We ran PBE on epsilon1-Cu3Ge (No. 59) (wavelength: 633, thickness: 10) and found that its chroma C* is 2, its share of sunlight that a flat surface absorbs is 32 %, its transmittance of daylight through a film 10 nm thick is 18 %, its width of the hyperbolic range of photon energy is 0.00 eV and its contrast of the reflectance between polarisations at 633 nm is 2 points.
When ScTiRh5P2 (P4/mmm) (wavelength: 350, thickness: 10) is calculated with r2SCAN, the chroma C* is 1, the share of sunlight that a flat surface absorbs is 40 %, the transmittance of daylight through a film 10 nm thick is 13 %, the width of the hyperbolic range of photon energy is 0.00 eV and the contrast of the reflectance between polarisations at 350 nm is 6 points.
We ran r2SCAN on LiGeSb (No. 216) (wavelength: 250, thickness: 10) and found that its chroma C* is 0.00, its share of sunlight that a flat surface absorbs is 9 %, its share of daylight that a film 10 nm thick passes is 19 % and its width of the hyperbolic range of photon energy is 0.00 eV.
We ran PBE on BaSrMg4 (No. 186) (wavelength: 633, thickness: 10) and found that its chroma C* is 1, its share of sunlight that a flat surface absorbs is 28 %, its transmittance of daylight through a film 10 nm thick is 38 %, its width of the hyperbolic range of photon energy is 0.00 eV and its contrast of the reflectance between polarisations at 633 nm is 5 points.
We ran r2SCAN on Pd2GaSb (No. 31) (wavelength: 633, thickness: 10) and found that its chroma C* is 3, its share of sunlight that a flat surface absorbs is 40 %, its transmittance of daylight through a film 10 nm thick is 20 %, its width of the hyperbolic range of photon energy is 0.00 eV, its contrast of the reflectance between polarisations at 633 nm is 8 points and its mean absorption of a small sphere in water from 400 to 700 nm is 13.9 μm² per μm³.
We ran PBEsol on ZrSiP (No. 62) (wavelength: 633, thickness: 10) and found that its chroma C* is 1, its share of sunlight that a flat surface absorbs is 49 %, its share of daylight that a film 10 nm thick passes is 21 % and its width of the hyperbolic range of photon energy is 0.00 eV.
When BaCdSbP (No. 129) (wavelength: 633, thickness: 10) is calculated with PBEsol, the chroma C* is 6, the share of sunlight that a flat surface absorbs is 54 %, the share of daylight that a film 10 nm thick passes is 42 % and the width of the hyperbolic range of photon energy is 1.02 eV.
We ran PBE on Zr2Nb3 (No. 139) (wavelength: 633, thickness: 10) and found that its chroma C* is 2, its share of sunlight that a flat surface absorbs is 31 %, its share of daylight that a film 10 nm thick passes is 27 % and its width of the hyperbolic range of photon energy is 0.00 eV.
We ran PBEsol on In4Sn (No. 156) (wavelength: 633, thickness: 10) and found that its chroma C* is 0.00, its share of sunlight that a flat surface absorbs is 9 %, its transmittance of daylight through a film 10 nm thick is 14 %, its width of the hyperbolic range of photon energy is 0.00 eV, its contrast of the reflectance between polarisations at 633 nm is 0 points and its mean absorption of a small sphere in water from 400 to 700 nm is 3.3 μm² per μm³.
When CaPd3Si2 (No. 191) (wavelength: 633, thickness: 10) is calculated with PBEsol, the chroma C* is 6, the share of sunlight that a flat surface absorbs is 41 %, the transmittance of daylight through a film 10 nm thick is 41 %, the width of the hyperbolic range of photon energy is 0.00 eV, the contrast of the reflectance between polarisations at 633 nm is 29 points and the mean absorption of a small sphere in water from 400 to 700 nm is 23.1 μm² per μm³.
We ran PBEsol on BaPd2Al2 (I4/mmm) (wavelength: 633, thickness: 10) and found that its chroma C* is 21, its share of sunlight that a flat surface absorbs is 29 %, its transmittance of daylight through a film 10 nm thick is 41 %, its width of the hyperbolic range of photon energy is 0.00 eV and its contrast of the reflectance between polarisations at 633 nm is 2 points.
We ran PBEsol on Y2C (No. 166) (wavelength: 633, thickness: 10) and found that its chroma C* is 10, its share of sunlight that a flat surface absorbs is 59 %, its transmittance of daylight through a film 10 nm thick is 52 %, its width of the hyperbolic range of photon energy is 0.00 eV, its contrast of the reflectance between polarisations at 633 nm is 21 points and its mean absorption of a small sphere in water from 400 to 700 nm is 18.2 μm² per μm³.
We ran r2SCAN on BaAl6Ge2 (No. 123) (wavelength: 354, thickness: 10) and found that its chroma C* is 6, its share of sunlight that a flat surface absorbs is 34 %, its transmittance of daylight through a film 10 nm thick is 13 %, its width of the hyperbolic range of photon energy is 0.14 eV and its contrast of the reflectance between polarisations at 354 nm is 6 points.
We ran r2SCAN on Hf2Zr2B2Cl3 (No. 160) (wavelength: 633, thickness: 10) and found that its chroma C* is 12, its share of sunlight that a flat surface absorbs is 57 %, its share of daylight that a film 10 nm thick passes is 52 % and its width of the hyperbolic range of photon energy is 0.22 eV.
When Na2Au (I4/mcm) (wavelength: 633, thickness: 10) is calculated with PBEsol, the chroma C* is 13, the share of sunlight that a flat surface absorbs is 25 %, the transmittance of daylight through a film 10 nm thick is 67 %, the width of the hyperbolic range of photon energy is 0.00 eV and the contrast of the reflectance between polarisations at 633 nm is 20 points.
When LuScPd2 (Fm-3m) (wavelength: 633, thickness: 10) is calculated with PBEsol, the chroma C* is 21, the share of sunlight that a flat surface absorbs is 38 %, the transmittance of daylight through a film 10 nm thick is 51 %, the width of the hyperbolic range of photon energy is 0.00 eV, the contrast of the reflectance between polarisations at 633 nm is 0 points and the mean absorption of a small sphere in water from 400 to 700 nm is 32.2 μm² per μm³.
We ran r2SCAN on Ta2Nb3 (Fmmm) (wavelength: 827, thickness: 10) and found that its chroma C* is 4, its share of sunlight that a flat surface absorbs is 31 %, its share of daylight that a film 10 nm thick passes is 29 % and its width of the hyperbolic range of photon energy is 0.00 eV.
When Sc3ZnC4 (No. 71) (wavelength: 633, thickness: 10) is calculated with PBE, the chroma C* is 6, the share of sunlight that a flat surface absorbs is 53 %, the share of daylight that a film 10 nm thick passes is 36 % and the width of the hyperbolic range of photon energy is 0.00 eV.
When Li2InGa2 (No. 166) (wavelength: 250, thickness: 10) is calculated with PBE, the chroma C* is 1, the share of sunlight that a flat surface absorbs is 26 %, the transmittance of daylight through a film 10 nm thick is 13 %, the width of the hyperbolic range of photon energy is 0.00 eV and the contrast of the reflectance between polarisations at 250 nm is 2 points.
We ran PBEsol on SrPd2Be2 (No. 139) (wavelength: 633, thickness: 10) and found that its chroma C* is 16, its share of sunlight that a flat surface absorbs is 32 %, its transmittance of daylight through a film 10 nm thick is 39 %, its width of the hyperbolic range of photon energy is 0.00 eV and its contrast of the reflectance between polarisations at 633 nm is 2 points.
We ran PBEsol on rutile-type IrO2 (wavelength: 633, thickness: 200) and found that its chroma C* is 17, its share of sunlight that a flat surface absorbs is 61 %, its transmittance of daylight through a film 200 nm thick is 5 %, its width of the hyperbolic range of photon energy is 0.00 eV and its contrast of the reflectance between polarisations at 633 nm is 17 points.
When Ti3Ta2Mo2Zn (No. 123) (wavelength: 633, thickness: 10) is calculated with r2SCAN, the chroma C* is 5, the share of sunlight that a flat surface absorbs is 39 %, the transmittance of daylight through a film 10 nm thick is 21 %, the width of the hyperbolic range of photon energy is 0.00 eV and the contrast of the reflectance between polarisations at 633 nm is 8 points.
We ran PBEsol on ZrMoTc2 (No. 225) (wavelength: 633, thickness: 10) and found that its chroma C* is 2, its share of sunlight that a flat surface absorbs is 33 %, its transmittance of daylight through a film 10 nm thick is 8 %, its width of the hyperbolic range of photon energy is 0.00 eV, its contrast of the reflectance between polarisations at 633 nm is 0 points and its mean absorption of a small sphere in water from 400 to 700 nm is 7.4 μm² per μm³.
We ran PBEsol on Ca2MgCd3 (No. 194) (wavelength: 300, thickness: 10) and found that its chroma C* is 18, its share of sunlight that a flat surface absorbs is 24 %, its share of daylight that a film 10 nm thick passes is 45 % and its width of the hyperbolic range of photon energy is 0.00 eV.